Computed values

zinc-blende AlN doped with 12.5% Ca on the cation sublattice and compensated by 4.17% vacancies on the N sublattice, stress-free, one quasi-random Al42Ca6N46 cell by r2SCAN+rVV10 -> ECN of Al 3.8, mean bond length of aluminum atoms 1.891 Å, ECN of Ca 3.5, mean bond length of calcium atoms 2.264 Å, ECN of N 3.6, mean bond length of nitrogen atoms 1.897 Å
H-terminated Ge(110) except at the reaction site, reaction GeCl3* + H* → GeCl2* + HCl(g) (elimination from an adsorbed fragment; the group's Cl leaves with the other site's H) at two bonded surface atoms (Ge-GeCl3 and Ge-H), 1.36 nm² cell by transition-state theory on HSE06-D3(BJ)//r2SCAN+rVV10 with a ωB97M-V cluster correction (remark: not checked against measurements; the products lie above the transition state) -> common logarithm of the reaction rate constant over the barrier (s⁻¹) at T = 300 °C -4.8, common logarithm of the reaction rate constant over the barrier (s⁻¹) at T = 400 °C -2.0, common logarithm of the reaction rate constant over the barrier (s⁻¹) at T = 500 °C 0.0
amorphous Ga2O3, Ga atom (neighbours O at 1.91, 1.91, 1.92 and 1.99 Å; H at 1.64 Å; nearest metal Ga at 2.75 Å; 1.64 Å from the defect) at an O vacancy with one H 2.6 Å away (charge -1; as H on metal; the missing O was bonded to 4 Ga; the metals nearest to the vacant site are Ga at 1.5 Å, Ga at 1.8 Å, Ga at 2.3 Å, Ga at 2.3 Å and Ga at 3.3 Å) by HSE06 on r2SCAN geometries (remark: such values missed their lab check; a learned potential made the glass; metals trap two of the electrons) -> gallium-71 quadrupolar coupling C_Q 11.8 MHz, η (EFG) 0.49
SiO<sub>2</sub> on (11-20) 4H-SiC, Si vacancy (charge +2; 6.8 Å into the 4H-SiC from the interface; nearest its centre are C at 0.5 Å, C at 1.6 Å and C at 1.6 Å) in a stack by PBEsol on HSE06 geometries (remark: atoms' shifts narrowly missed their lab check; one small model of the interface; atoms move off their sites) -> defect-induced initial-state Si 2p binding-energy shift averaged over 2 atoms 3.1 Å from the defect center (higher-valued of 2 site types at that distance) 1.23 eV, defect-induced initial-state C 1s CLS of a single atom at 3.1 Å from the centre of the defect 0.92 eV, defect-induced initial-state Si 2p CLS of a single atom at 3.2 Å from the centre of the defect 1.20 eV
2nd intermediate of water cleaving the Si–O bond of Si(OSiH<sub>3</sub>)F<sub>2</sub>–OSiH<sub>3</sub> (cluster model, SiO<sub>2</sub>) in aqueous solution, 6 further explicit waters, in pure water, associative path; at this point: adduct by B3LYP-D4/C-PCM -> silicon–oxygen separation along the bond to the leaving group 1.660 Å
bare Cu(111) surface, C atom (in C11H10Co2O5; bonded to O and Co, and to Cu of the surface; C-O 1.16 Å, C-Co 1.76 Å, C-surface Cu 2.19 Å; one of 2 alike) of the adsorbed product of the step CCTBA → CO* + C11H10Co2O5* (CCTBA dissociates at its Co-C bond), coverage 1.14 per nm² by RPBE ΔSCF on r2SCAN+rVV10 geometries (remark: not checked against measurements; the product may have lower forms) -> core-level C 1s binding-energy shift (relative to C bonded to O and Co in gaseous CCTBA, a mean over 6 such atoms, after adding the adsorbate-free surface's work function) -2.49 eV
GaN, Cd<sub>Ga</sub>–Mn<sub>Ga</sub> complex, charge +1, spin 1, about Cs symmetry by PBEsol on HSE06 geometries -> net spin magnetization summed over all Cd sites 0.01 electrons, net spin magnetization summed over all Ga sites 0.12 electrons, net spin magnetization summed over all Mn sites 1.76 electrons, net spin magnetization summed over all N sites 0.11 electrons
the reaction Rh(CH2CHCHCH2)(Cp)* → Rh(cyclo[CCHCHCHCH])(CH2CHCHCH2)* + H* on Rh(111) precovered with 12.7 H per nm², 1.57 nm² cell by RPBE//rev-vdW-DF2 (remark: the barrier may be too high, as the path starts above the reactants' lowest state) -> apparent activation barrier, referenced to the gas-phase reactant 1.41 eV, transition-state energy relative to that on the clean surface, both referenced to the gas phase 1.29 eV
β-Si<sub>3</sub>N<sub>4</sub>, Al<sub>Si</sub>–Si<sub>N</sub> complex, on the N site with 3 Si neighbours at a mean 1.73 Å, net spin 0 μB at charge +2 and 1 μB at charge +1 by HISS + one-dimensional multiphonon theory with HSE06 coupling (remark: it has rearranged away from the named sites; one charge is never the lowest (negative U); such values missed their lab check badly, and real capture can be far faster) -> hole capture cross section by direct multiphonon emission at 300 K for the defect in charge state +1 2.1e-19 cm²
Si (Fd-3m, #227), V at an Si lattice site, negative Frank partial (vacancy type),, Burgers vector 1/3⟨111⟩, line along ⟨110⟩, fault plane (111), core structure: 5/7 ring, with every atom fourfold, one defect per 15.4 Å of line by HSE06 on r2SCAN geometries (remark: not checked against measurements) -> stable q (core site, E<sub>F</sub> − E<sub>V</sub> = E<sub>g</sub>/2) 0.00 e, most stable charge state in the bulk with the Fermi level at mid-gap -1 e, Fermi level above the bulk VBM at which the defect in the bulk changes between charge states 0 and -1 0.23 eV
the aqueous cleavage of the Sn-O bond of Sn(OH)3-OGa(OH)2(H2O) (a cluster model of an oxide of In, Ga, Zn or Sn, such as IGZO or ITO) by acid hydrolysis with H3O⁺, 3 further explicit waters, etchant at 1 mol/L, hydrolysis by r2SCAN-D4/SMD//B3LYP-D4 (remark: this method missed its lab check; the change with temperature is unreliable; the metal has fewer neighbors than in many solids, so may react far more easily than its film; the metal may hold too few waters; ωB97M-V's barriers on metals are below measured ones; forms with a further bridge, which can be much lower, were left out) -> log10 of the Eyring rate constant per bond (s⁻¹) at 80 °C and 1 M etchant 5.6, log10 of the Eyring rate constant per bond (s⁻¹) at 160 °C and 1 M etchant 6.8
gaseous TiCl2(NMe2)2, name: dichlorobis(dimethylamido)titanium by G0W0@ωB97X-D3(BJ)//ωB97X-D3(BJ) (remark: not checked against measurements) -> BE of occupied level 1 (levels counted from the highest, degeneracies grouped) 9.0 eV, BE of occupied level 2 (levels counted from the highest, degeneracies grouped) 9.3 eV, BE of occupied level 3 (levels counted from the highest, degeneracies grouped) 11.0 eV, BE of occupied level 4 (levels counted from the highest, degeneracies grouped) 11.4 eV, BE of occupied level 5 (levels counted from the highest, degeneracies grouped) 11.9 eV, BE of occupied level 6 (levels counted from the highest, degeneracies grouped) 12.0 eV
SiH3CH3 adsorbed on Co/Si-terminated CoSi2(110) by rev-vdW-DF2 (remark: this method missed its lab check; some starts fell apart, so it may be short-lived) -> adsorption energy E<sub>ads</sub> (negative = bound) -0.30 eV, formation energy relative to CH<sub>4</sub>(g), SiH<sub>4</sub>(g) and H<sub>2</sub>(g) -0.06 eV
amorphous In-Ga-Zn oxide (In:Ga:Zn = 1:2:1), O atom (bonded to 3 Ga; 2.83 Å from the defect) at an O vacancy holding one H (charge -1; as H on metal; the missing O was bonded to 1 In and 2 Ga; nearest metals Ga at 1.7 Å, Ga at 2.1 Å, Ga at 2.5 Å, In at 3.2 Å and In at 3.4 Å) by LAK on r2SCAN geometries (remark: such values missed their lab check; a learned potential made the glass; metals trap two of the electrons, and in HSE06 such forms are almost never as stable as charge +1; includes a lasting rearrangement of the glass; the sign means little, as η is near 1) -> ¹⁷O quadrupolar coupling constant C_Q -2.91 MHz
RuSi (Pm-3m, #221), in shear on (123) along [11-1], other stresses relaxed by r2SCAN meta-GGA -> true shear stress at a shear strain of 1.4% 1.80 GPa, true shear stress at a shear strain of 3.5% 4.66 GPa, true shear stress at a shear strain of 7% 9.40 GPa, true shear stress at a shear strain of 10.5% 13.6 GPa
cubic Y<sub>2</sub>O<sub>3</sub>, Hf<sub>Y</sub>–Si<sub>Y</sub> complex, in its lowest form at each charge by DD-r2SCAN (remark: the pair may not be bound; its two charges lie on unlike sites or axes; not checked against measurements) -> charge-state transition level (0/2+) referenced to the VBM 5.16 eV, pressure coefficient of the (+2/0) transition level relative to the valence band maximum 30 meV/GPa, ∂(E<sub>CBM</sub> − ε(+2/0))/∂P -1 meV/GPa
amorphous multicomponent oxide with In, Ga and Zn cations in a mole ratio of 2:3:1, O atom (of a hydroxyl; neighbours In at 2.20 Å (which has 6 O), In at 2.24 Å (5 O), In at 2.26 Å (5 O); H at 0.980 Å; 0.98 Å from the defect) at interstitial H (charge +1; as a hydroxyl; nearest metals Zn at 2.5 Å, Ga at 2.6 Å, In at 2.6 Å, In at 2.7 Å and In at 2.7 Å) by LAK on r2SCAN geometries (remark: such values missed their lab check; a learned potential made the glass) -> ¹⁷O quadrupolar coupling constant C_Q -5.60 MHz, η (EFG) 0.16
WN (Pm-3m, #221), Mg dissolved, rich limits set by the pure elements or spontaneous vacancies, ignoring other compounds by optB86b-vdW on r2SCAN geometries (remark: not checked against measurements; this route is in doubt) -> activation energy for interstitial diffusion at equilibrium under W-rich conditions, referenced to the most stable site 7.50 eV, activation energy for interstitial diffusion at equilibrium under N-rich conditions, referenced to the most stable site 7.50 eV
Co (P6<sub>3</sub>/mmc, #194), (20-23)-oriented surface, unreconstructed, terrace ending in a close pair of planes, vicinal to (10-11), second lowest-energy edge termination in PBEsol, whose least coordinated atom is Co with 7 neighbours by RPBE on rescaled PBEsol geometries (remark: not checked against measurements) -> electron work function 4.44 eV; vs lab value: Co (hcp, P63/mmc): work function = 5 eV
AlN(10-10) with one NH<sub>2</sub> on each surface Al atom and one H on each surface N atom, surface N atom (bonded to 2 H and Al, and to Mo of the adsorbate; donating an H bond to N; level with the adsorbate-free surface's top heavy atom) beside intact adsorbed MoO2Cl2, coverage 1.08 per nm² by r2SCAN+rVV10 -> length of the shortest nitrogen–hydrogen bond 1.02 Å, largest bonded N–H distance 1.03 Å, bonded N–Al distance 1.88 Å, surface–adsorbate N–Mo bond length 2.22 Å, d(H···N) of the donated H-bond 2.22 Å
ZnO, Li<sub>Zn</sub>–Si<sub>Zn</sub> complex, in its lowest form at each charge by r2SCAN meta-GGA (remark: not checked against measurements) -> lowest principal value of the defect elastic dipole, q = +1, Fermi energy at the valence-band maximum (expansion positive) -5.0 eV, middle of the three eigenvalues of the elastic dipole P, charge state q = +1, Fermi level pinned at the VBM, P > 0 for expansion -3.9 eV, most positive principal value of the elastic dipole tensor for charge state +1, Fermi level pinned at the VBM (positive for an expansive defect) -3.2 eV
an N dangling bond (backed by two Si) near the interface of Si3N4 on the polar faces of GaN, 3.3 Å into the amorphous Si3N4 from interface 1, the Ga face, (0001), of GaN against Si3N4, total charge 0, reaction: N• + H2 → N-H + H by r2SCAN + transition-state theory with a kT/h prefactor (remark: one path at one site in one model; not checked against measurements) -> log10 of the ZPE-corrected reverse rate constant in s⁻¹ at 125 °C 5.3, log10 of the ZPE-corrected reverse rate constant in s⁻¹ at 400 °C 8.6
amorphous Ga-Zn oxide (Ga:Zn = 2:1), O atom (neighbours Ga at 1.87 Å (which has 4 O), Zn at 2.02 Å (3 O), Zn at 2.10 Å (4 O), Ga at 2.31 Å (4 O); 2.75 Å from the defect) at an O vacancy holding one H (charge 0; as H on metal; the missing O was bonded to 2 Ga and 1 Zn; nearest metals Zn at 1.7 Å, Ga at 1.8 Å, Ga at 2.2 Å, Zn at 3.8 Å and Zn at 3.8 Å) by r2SCAN meta-GGA (remark: not checked against measurements; a learned potential made the glass; the structure isn't a minimum in HSE06; it may ionize in a larger cell; this form is never the stable one in HSE06) -> ¹⁷O a<sub>iso</sub> -112 MHz, ¹⁷O hyperfine principal value (smallest in magnitude) -104 MHz, principal ¹⁷O HFCC (middle in magnitude) -104 MHz, ¹⁷O hyperfine tensor eigenvalue of greatest magnitude -128 MHz
first transition state in the aqueous cleavage of the Si-O bond of Si(OH)3-OH by water (helped by NH4⁺), 3 further explicit waters, etchant at 1 mol/L, associative path; at this point: Si-O forms and H transfer by ωB97M-V/SMD//B3LYP-D4 -> Wiberg index of the scissile Si–O bond to the leaving group 0.66, IAO atomic charge at the Si centre 1.87 e, partial charge on the leaving oxygen from intrinsic atomic orbital analysis -0.89 e, Si-O WBO (bond being formed) 0.43